Calculated properties

DFT-LDA gives a 6-layer stack of BN in Ab Bc Ab Ca Bc Ca stacking (sites lettered from the bottom, anions in capitals) (remark: not checked against measurements) a calculated electronic band gap of 3.9 eV.
HSE06 on r2SCAN geometries gives a Ga atom (neighbours O at 1.81, 1.84 and 1.87 Å; H at 1.57 Å; nearest metal Ga at 2.94 Å; 1.57 Å from the defect) at interstitial H (charge -1; as H on metal; nearest metals Ga at 1.6 Å, Ga at 2.3 Å, Ga at 2.4 Å, Ga at 2.9 Å and In at 3.2 Å) in amorphous In-Ga-O with In:Ga = 1:5 (remark: such values missed their lab check; a learned potential made the glass; usually not the lowest form at this charge) a C_Q(⁷¹Ga) of -15.9 MHz and an electric field gradient asymmetry parameter of 0.34.
r2SCAN+rVV10 gives a gain peak (mostly the O-H stretch of hydrogen-bonded OH bonded to Si) in the infrared difference spectrum (after less before, reacting groups only, field normal to the surface, 20 cm-1 line width) of the step O-HfCl3* + MeNH2 → O-HfCl2(NHMe)* + HCl (earlier: HfCl4 binds at O-H and loses Cl as HCl) on α-cristobalite SiO2(101) with 4.9 single silanols per nm² (1.6 nm² cell) (remark: not checked against measurements; the product may have lower forms) an IR intensity gain per cell, expressed as a single line of equal peak height of 300 km/mol.
DFT (PBEsol) gives randomly placed Zr atoms on Sc sites in Al3Sc [Pm-3m] (2.9 per 100 lattice sites, or 12% of the Sc sites) an electronic density of states at the Fermi energy, N(E_F) of 0.32 states/(eV atom).
HSE06 hybrid DFT predicts that an O vacancy with added NH near the interface of orthorhombic Hf0.5Zr0.5O2(100) on amorphous Al2O3 (0.7 Å into the amorphous Al2O3 from interface 1) (remark: one site in one model) has a net magnetic moment (spin only) in charge state 0 of 0.00 Bohr magnetons.
DFT (PBEsol) gives the band of the in-plane vibration of H bonded to three Ir (the higher in wavenumber of 2 such; one mode per cell) at the reacting site before the step NMe2* + H* → HNMe2 (earlier: HNMe2 dissociates at a bond to H) on clean (111) surface of iridium (1.0 nm² cell) (remark: not checked against measurements) an IR intensity per cell with the field normal to the surface of 0.3 km/mol.
DD-PBE0 on HSE06 geometries predicts that the complex formed by Hf substituting for Al and the N vacancy in wurtzite AlN [No. 186] (charge -1, spin 1/2, about C1 symmetry, nucleus: Al with 3 N at 1.93 to 1.95 Å, 2.83 Å from the atom with the most spin) (remark: the isotropic part lacks core polarization) has an isotropic hyperfine parameter a for ²⁷Al of 243 MHz and an axial part b of the aluminum-27 hyperfine interaction (A∥ = A_iso + 2b) of 16.4 MHz.
HSE06 hybrid DFT gives the complex formed by Sr substituting for Hf and Ti substituting for Hf in ZrHfO4 [No. 7] (polar orthorhombic phase, Hf and Zr in alternate (001) planes, charge -1, spin 1/2, about C1 symmetry, nucleus: O with 1 O at 2.07 Å, 2 Zr at 2.15 to 2.40 Å and 2 Hf at 2.16 to 2.27 Å, 2.07 Å from the atom with the most spin) (remark: this charge is never the stable one) a smallest-magnitude principal value of the ¹⁷O hyperfine tensor of -19.1 MHz, an oxygen-17 hyperfine interaction tensor eigenvalue with the middle absolute value of -19.5 MHz, a largest-magnitude principal value of the ¹⁷O hyperfine tensor of -199 MHz and a core correction A_1c to the ¹⁷O Fermi-contact hyperfine coupling of 51.2 MHz.